Q: What does DD-PBE0 on HSE06 geometries give for Zr_Si–O_i in quartz (SiO2) (P3_221) (charge +1, spin 1/2, about C1 symmetry, nucleus: Zr with 6 O at 1.89 to 2.52 Å, part of the defect, 2.32 Å from the atom with the most spin) (remark: the isotropic part is numerically unsure by about 3 MHz; the isotropic part lacks core polarization)?
A: The a_iso(⁹¹Zr) is 3.91 MHz.